amorphous oxide with a metal composition of In:Ga:Zn = 3:2:1, Zn atom (neighbours O at 1.95, 1.97, 1.98 and 2.03 Å; H at 1.67 Å; nearest metal In at 3.04 Å; 1.67 Å from the defect) at interstitial H (charge 0; as H on metal; nearest metals Zn at 1.7 Å, Zn at 2.3 Å, Ga at 2.9 Å, Ga at 3.2 Å and Ga at 3.3 Å); HSE06 on r2SCAN geometries (remark: a learned potential made the glass; the structure isn't a minimum in HSE06; the isotropic part lacks core polarization; this form is never the stable one in HSE06); a_iso(⁶⁷Zn): -22.6 MHz; smallest-magnitude principal value of the ⁶⁷Zn hyperfine tensor: 4.3 MHz; principal value of A(⁶⁷Zn) with the second-largest magnitude: -25.8 MHz; principal ⁶⁷Zn hyperfine coupling constant of largest magnitude: -46.4 MHz
interstitial H near the interface of Si3N4 on the polar faces of Al0.25Ga0.75N, 1.7 Å into the amorphous Si3N4 from interface 1, the metal face, (0001), of Al0.25Ga0.75N against Si3N4, bonded to 1 N at charge +1, bonded to 1 Ga at charge -1; hybrid DFT (HSE06) (remark: one site in one model); net spin magnetic moment in charge state -1: 0.00 μB; minimum bond length at the H atom (H–Ga bond), charge state -1: 1.55 angstrom; IAO charge on the hydrogen atom (q = -1): -0.15 e
dissociative ionization of gas-phase PH2(NH2) by electron impact to give PH(NH2)⁺ + H + 2e⁻; ωB97M-V//ωB97X-D3(BJ) (remark: not checked against measurements); thermochemical threshold at 0 K: 10.47 eV
gas-phase dissociation HfI(NMe2)2⁻ → HfI(NMe2) + NMe2⁻; ωB97M-V//ωB97X-D3(BJ) (remark: not checked against measurements); 0 K dissociation energy: 3.96 eV
cation–anion co-doped tetragonal Hf0.5Zr0.5O2 (P42/nmc) with Ta on 6.25% of cation sites and N on 3.12% of anion sites, stress-free, one quasi-random Hf15Zr15Ta2O62N2 cell; DFT (PBEsol) (remark: the same calculation in r2SCAN+rVV10 missed its lab check; the cell is held, and may deform if free; functionals disagree widely); mean static dielectric constant at fixed strain: 61.2; smallest principal component of the clamped static dielectric tensor: 20.0; middle principal static relative permittivity at fixed strain: 71.9; largest eigenvalue of the static dielectric tensor at fixed strain: 91.8
the gas-phase ligand exchange Nb(CH3)3Cl2 + AlH3 → NbH(CH3)3Cl + AlH2Cl; ωB97X-D3(BJ); S(products) − S(reactants) at 298 K and 1 bar: 20.7 J/(mol K); ΣZPE(products) − ΣZPE(reactants): 4.7 kJ/mol
an adlayer of CH3O on Si-terminated tetragonal WSi2(112), 1.24 nm² cell; optB88-vdW//rev-vdW-DF2 (remark: not checked against measurements; the surface itself rearranges; may be far too high, as forms that rebuild the surface were set aside); average formation energy ΔE_form per adsorbed species at 11.3 adsorbates/nm², with gaseous CH4, H2O and H2 as references: 0.25 eV
C2H6* dissociation to 2 CH3* on the Si/Ti termination of Ti5Si3(0001); optB88-vdW//rev-vdW-DF2 (remark: not checked against measurements; the program warned about an electronic state); reaction energy with each species adsorbed separately: -1.74 eV
polar Pca2₁ orthorhombic HfO2, (111) film at +3% biaxial strain, lowest unconstrained path found for polarization reversal in 32 formula units; r2SCAN+rVV10; volume per cation site (TS): 34.11 Å³; calculated energy band gap (at the transition state): 4.9 eV
isolated neutral Ni–Au diatomic system, lowest electronic state found, head-on collision, by centre-of-mass energy; scalar-relativistic PBE0 (remark: not checked against measurements); r_min at 1000 eV: 0.657 angstrom; r_min at 3000 eV: 0.4828 angstrom
gas-phase abstraction Rh(cod)Cp + CH3 → Rh(cyclo[CH2CH2CHCHCH2CHCHCH])Cp + CH4, cod: 1,5-cyclooctadiene; r2SCAN-D4//ωB97X-D3(BJ) (remark: the same calculation in ωB97M-V missed its lab check on transition metals' reaction enthalpies); ΔrH(298 K): -68.0 kJ/mol
polar dissociation of an isolated SnCl2(NH2)2 molecule to SnCl(NH2)2⁺ and Cl⁻ by electron impact; r2SCAN-D4//ωB97X-D3(BJ) (remark: not checked against measurements); thermochemical threshold at 0 K: 7.54 eV
OH-terminated a-SiO2, 4.1 OH/nm², etch step (*O)3Si(OH) + HCl(g) → (*O)3SiCl + H2O(g) (HCl replacing OH), at a site where one Si atom starts bonded to O at 1.59, O at 1.61, O at 1.64, O at 1.65 Å, 1.45 nm² cell; transition-state theory on HSE06-D3(BJ)//r2SCAN+rVV10 (remark: r2SCAN+rVV10 missed its lab check on barriers; a lower path may exist; one patch of a glass that a learned potential made; one site of one small amorphous model; the surface is metastable, as it has a lower form); log10 of the gas-surface reaction rate per open site in s⁻¹ at 1 Torr and 25 °C, gas phase as the initial state: -15.0; log10 of the gas-surface reaction rate per open site in s⁻¹ at 1 Torr and 250 °C, gas phase as the initial state: -7.5; log10 of the gas-surface reaction rate per open site in s⁻¹ at 1 Torr and 600 °C, gas phase as the initial state: -3.4; log10 of the unimolecular rate constant in s⁻¹ at 25 °C, adsorbed state to transition state: -12.7; log10 of the unimolecular rate constant in s⁻¹ at 250 °C, adsorbed state to transition state: -1.9; log10 of the unimolecular rate constant in s⁻¹ at 600 °C, adsorbed state to transition state: 3.9
gas-phase dissociative electron attachment e⁻ + Si(O)MeCl → Si(O)Me + Cl⁻; PBE0-D3(BJ)//ωB97X-D3(BJ) (remark: not checked against measurements); thermochemical threshold at 0 K: 0.99 eV
reaction Mo((CH3)3CN)* + O* → Mo(CH3C(CH2)(CH3)N)* + OH* on Mo(321); rev-vdW-DF2 (remark: this method puts whole depositions too far uphill); reaction energy with each species adsorbed separately: 0.31 eV
O adatom overlayer on Ir(111), 1.03 nm² cell; rev-vdW-DF2; WF at 7.8 per nm²: 6.22 eV; average Bader charge per adsorbate at a coverage of 7.8 nm⁻²: -0.74 e; WF at 9.7 per nm²: 6.36 eV; average Bader charge per adsorbate at a coverage of 9.7 nm⁻²: -0.73 e; WF at 11.6 per nm²: 6.48 eV; average Bader charge per adsorbate at a coverage of 11.6 nm⁻²: -0.72 e
intermediate of the gas-phase oxidative addition CoCp(CO) + Si2H6 → Co(SiH3)2Cp(CO), triplet, with both the old and the new bonds; ωB97X-D3(BJ); entropy change from the isolated reactants at 298 K and 1 bar: -158.9 J/(mol K); r_Co–H (extra reactant–reactant bond): 1.90 angstrom; order of the additional cobalt-hydrogen bond between the two reacting species from Mayer analysis: 0.18; total Hirshfeld charge of the reactant 1 fragment: -0.07 e; total spin population on the atoms of the first reactant: 1.93
polar orthorhombic (Pca21) ZrO2 with Ce on 6.25% of the cation sites, clamped to the polar phase's (111) plane at -1% biaxial strain, in its own lowest orientation, one quasi-random Zr30Ce2O64 cell; DFT (LDA) (remark: not checked against measurements); smallest pseudocubic lattice constant: 5.030 angstrom; intermediate pseudocubic lattice parameter: 5.049 angstrom; longest pseudocubic lattice constant: 5.202 angstrom
monoclinic (P21/c) ZrO2 with La on 6.25% of the cation sites and compensating vacancies on 1.56% of the O sites, with the dopants filling adjacent cation planes in turn, normal to the polar phase's c axis, stress-free, Zr30La2O63 cell; HSE06 on r2SCAN+rVV10 geometries (remark: not checked against measurements); ΔE vs. Pca2_1: -33.9 meV per formula unit
Ru [P63/mmc], interstitial carbon atom (C_i), most stable site, C next to 6 Ru, C taken from CH4 with release of H2; PBEsol on rescaled r2SCAN geometries (remark: the same calculation in r2SCAN missed its lab check on heats of solution); solution energy without ZPE correction: 2.89 eV; energy of solution corrected for zero-point vibrations using r2SCAN frequencies: 2.35 eV
zinc blende GaN doped with 66.7% Sc on the cation sites, stress-free, one quasi-random Sc32Ga16N48 cell; DFT (r2SCAN) (remark: not checked against measurements); E − Ewz: 167.0 meV per formula unit
bare W(110), reaction Hf(NMe2)4 → C8H23HfN4* + H* (by C-H scission; Hf(NMe2)4 = tetrakis(dimethylamido)hafnium) at a full inhibitor layer of 1,2,4-triazole (bound by triazole → C2H3N3*; 2.7 per nm²), less one molecule per cell,, 1.48 nm² cell; optB88-vdW//r2SCAN+rVV10 (remark: not checked against measurements); apparent activation energy relative to the separated reactants: -0.87 eV; ΔE‡ (from the adsorbed state): 0.94 eV; ETS(inhibited) − ETS(uninhibited), each at its best site: 2.05 eV; ΔE, separated reactants → adsorbed products: -2.15 eV
unsupported 8-cation-layer ZrO2 (001) slab cleaved from the tetragonal P42/nmc phase, indexed on a 3.6 × 3.6 × 5.2 Å cell, with 2 × (O replaced by 2 F) on each face per 26 Å² cell; one-shot HSE06 on r2SCAN+rVV10 orbitals and geometries (remark: not checked against measurements; the film left that phase as it relaxed, and what it became depends on the search); surface excess energy per unit area, averaged over the top and bottom surfaces and referenced to the crystal and free HF and H2O at 0 K: -1.202 J/m²; formation energy relative to bulk monoclinic P21/c and gas-phase HF and H2O at 0 K: -145.8 meV per cation; reaction energy relative to the bare film per O replaced by 2 F, consuming HF and releasing H2O (negative if favorable): -1.994 eV
gaseous Ni(CH3N(CH3)CH2CH(CH2)O)(dmap), dmap: 1-dimethylamino-2-propoxide; ωB97M-V//ωB97X-D3(BJ); ground-state spin multiplicity: 2